According to PBEsol, SiGe3N4O2 [P1, no. 1] (remark: doubtful: it includes the strain energy of another functional's geometry) has an excess enthalpy over a mechanical mixture of Cmc21 Si2N2O and Cmc21 Ge2N2O of 2.183 meV per atom.